Computed values

optB88-vdW//rev-vdW-DF2 run on SiFCH₃* fragmentation step giving CH₃* + SiF* on an Ru(0001) slab (remark: the same calculation in rev-vdW-DF2 missed its lab check) finished: activation energy from the adsorbed reactant = 0.33 eV
RPBE//rev-vdW-DF2 run on the reaction CCCHCHCC* → CCHCHCC* + C* on Mo(111) finished: activation energy from the adsorbed reactant = 1.08 eV